r2SCAN+rVV10 gives a C atom (bonded to 2 O and C) of intact adsorbed acetic acid on clean (110) surface of In₀.₅Ga₀.₅As (0.69 nm⁻² coverage) (remark: the alloy is an ordered stand-in) a shortest C–O bond length of 1.24 Å, a largest bond length d(C–O) of 1.31 Å, a C-C bond distance of 1.48 Å and a z coordinate relative to the highest non-hydrogen atom of the slab without adsorbate of 1.9 Å.